Simulation summary

- tungsten digermanide (#139): r2SCAN meta-GGA elastic shear modulus 156 GPa, E 368 GPa
- Ca2Fe3RhAs4 (P42/mcm), double counting: fixed, bands: r2scan, kelvin: 600: r²SCAN+DMFT at 600 K with a fixed double counting, paramagnetic computed paramagnetic-phase band gap from dynamical mean-field theory 0.0 eV, largest persistent on-site moment along one axis in the paramagnetic DMFT solution 0.71 μB, maximum DMFT instantaneous local moment √⟨m_z²⟩ 1.98 μB
- O7RuTeTi (#186): r²SCAN+rVV10 volumetric mass density 4.90 g/cm³, ΔE vs. competing phases 271 meV per atom, cohesive energy of the solid 4.93 eV/atom
- Al3CrO6(0001) slab (#163): r²SCAN+U IP 5.88 eV
- BFePd3 (#221): r2SCAN meta-GGA computed bandgap 0.00 eV
- B2Cr5 (#65): r2SCAN meta-GGA formation enthalpy -0.19 eV/atom
- Ta3Pt4C (Cmcm): r2SCAN meta-GGA volumetric mass density 18.54 g/cm³, ΔE vs. competing phases 78 meV per atom, cohesive energy of the solid 7.48 eV/atom, DOS(EF) 0.38 per eV per atom
- N2TiY2 (#1): r2SCAN meta-GGA average volume per atom 15.6 A^3/atom
- spinel S4Sc2Zn: r²SCAN, quasi-harmonic to first order mean linear thermal expansion coefficient at 300 K from r2SCAN 8.5 ppm/°C, r2SCAN average linear TEC in the range 300–1000 K 9.3 ppm/°C, mode-averaged Grüneisen parameter at 300 K calculated with the r²SCAN functional 1.14, isochoric temperature derivative of pressure at 300 K from r2SCAN 2.06 MPa/K
- Cl6Fr4Mn (#139): r²SCAN+U+rVV10 computed bandgap 4.22 eV
- barium antimonate(0001) slab (#162): r2SCAN meta-GGA IP 4.64 eV
- Y4Co19Ir (P-6m2): r²SCAN with spin-orbit coupling in second variation orbital moment mL of the most magnetic atom calculated with r²SCAN 0.107 μB
- silver(II) fluoride (#24): r2SCAN meta-GGA formation enthalpy -1.25 eV/atom [lab value: AgF2 (Pbca): formation enthalpy -360 kJ/mol (298 K)]
- Hf3P2S3 (#11): r²SCAN+rVV10 computed bandgap 0.00 eV
- Ac4Mn3NiO12 (#128): r²SCAN+U average volume per atom 12.4 A^3/atom
- BiIn3Te6 (#11): r²SCAN+rVV10 average volume per atom 36.8 A^3/atom
- ZrTi3Cr2Mn3Fe3 (P3m1): r2SCAN meta-GGA formation enthalpy -0.07 eV/atom
- CaCu4Mg(110) slab (#216): r2SCAN meta-GGA γ_surf 1.17 J m⁻²
- BiK18P5 (#187): r²SCAN+rVV10 volumetric mass density 2.06 g/cm³, ΔE vs. competing phases 11 meV per atom, cohesive energy of the solid 1.92 eV/atom
- Zr3O (R-3m): r2SCAN meta-GGA volumetric mass density 6.64 g/cm³, ΔE vs. competing phases 55 meV per atom, cohesive energy of the solid 6.44 eV/atom, DOS(EF) 0.61 per eV per atom
- V2Pd4Au (C2/m): r2SCAN meta-GGA formation enthalpy -0.27 eV/atom
- Y2CoTi2N5 (R-3m): r2SCAN meta-GGA average volume per atom 12.4 A^3/atom
- As2GeHf (#59): r²SCAN+rVV10 computed bandgap 0.00 eV
- N6NiSc2Ti3 (#12): r2SCAN meta-GGA average volume per atom 10.7 A^3/atom